Simulation summary

freestanding (010)-oriented HfO2 thin film 6 cation layers thick, cut from the ferroelectric orthorhombic Pca2_1 phase, polar axis c, 2×1 cell, bare, doped with 1 Si for Hf per 53 Å² cell, dopants in the second cation layer at the face with the higher vacuum level before doping by r2SCAN+rVV10 (remark: not checked against measurements) -> site-averaged silicon effective coordination number 5.9, mean distance from Si to its bonded neighbours 1.818 Å, avg. Si partial charge (Bader) 3.23 e, average change in bond vectors far from the dopants 0.02 Å